We ran r²SCAN+U on KCuP3O9 in P1 and found that its magnitude of the Cu quadrupole coupling constant is 151 MHz and its highest pure quadrupole resonance frequency of copper is 75.7 MHz.
We ran r²SCAN+U on the zinc iron tungsten oxide Zn2FeWO6 in P21/c and found that its hole effective mass along b is 16 mₑ, its m* of holes at 14° from the normal to (001) is 30 mₑ and its mh at 14° to [100] is 45 mₑ.
We ran r²SCAN+rVV10 on Ga4SnSb2Se in I-42m and found that its electric field gradient (EFG) Vzz at gallium nuclei is 9.10 ×10²¹ V/m², its ηQ(Ga) is 0.51, its magnitude of the Ga quadrupole coupling constant is 37.6 MHz, its highest pure quadrupole resonance frequency of gallium is 19.6 MHz, its electric field gradient (EFG) Vzz at tin nuclei is -0.98 ×10²¹ V/m² and its ηQ(Sn) is 0.00.
We ran r2SCAN on intermetallic Pd2Au5In4 in P2/m and found that its unscreened Drude plasma energy is 5.57 eV, its smallest eigenvalue of the unscreened plasma frequency tensor is 5.11 eV, its lowest plasmon energy ħω_pl is 10.01 eV, its localized surface plasmon resonance quality factor −ε1/ε2 at 633 nm is 1.3, its solar absorptivity of the opaque material is 25 % and its T_lum (film thickness 10 nm) is 28 %.
We ran r²SCAN+rVV10 shifted to the HSE06 gap on C14H11F6N2OP in P-1 and found that its 589 nm refractive index along an indicatrix axis inclined at 42° to b is 1.48, its refractive index n for 589 nm light polarised at 38° to the c axis is 1.90 and its refractive index at 589 nm nearly normal to the bc plane is 2.36.
We ran r²SCAN+U+rVV10 on O3-NiO2 and found that its electron effective mass in the ab plane is 0.89 mₑ and its effective electron mass in the c direction is 1.9 mₑ.
We ran r²SCAN+rVV10 on C8H10CdK2N2 in C2/c and found that its second-order elastic constant C44 is 4.8 GPa, its second-order elastic constant C55 is 8.7 GPa, its second-order elastic constant C66 is 5.3 GPa, its second-order elastic constant C15 is 1.8 GPa, its second-order elastic constant C25 is 1.8 GPa and its second-order elastic constant C35 is 0.1 GPa.
We ran r²SCAN+rVV10 on the actinium silver chloride AcAgCl4 in C2/m and found that its electron band mass is 0.52 mₑ.
We ran r2SCAN on the thallium zirconium fluoride TlZrF5 in P21/c and found that its electron band mass is 1.10 mₑ.
When the nickel iridium germanide NiIrGe2 in P21/m is calculated with r2SCAN, the electric field gradient (EFG) Vzz at nickel nuclei is -3.32 ×10²¹ V/m², the ηQ(Ni) is 0.41, the magnitude of the Ni quadrupole coupling constant is 13.0 MHz and the highest pure quadrupole resonance frequency of nickel is 6.69 MHz.
We ran r2SCAN on Sc6Sb2As3Te in C2/m and found that its scandium 3d density of states at the Fermi energy per eV per scandium atom is 0.38, its antimony 5s density of states at the Fermi energy per eV per antimony atom is 0.001, its antimony 5p density of states at the Fermi energy per eV per antimony atom is 0.093, its arsenic 4s density of states at the Fermi energy per eV per arsenic atom is 0.002, its arsenic 4p density of states at the Fermi energy per eV per arsenic atom is 0.050 and its tellurium 5s density of states at the Fermi energy per eV per tellurium atom is 0.001.
When intermetallic MgZrZnIn in Pmmm is calculated with r2SCAN, the L* value is 76, the a* coordinate in CIELAB color space is -2, the yellowness (b*) is 4 and the CIELAB chroma C* is 4.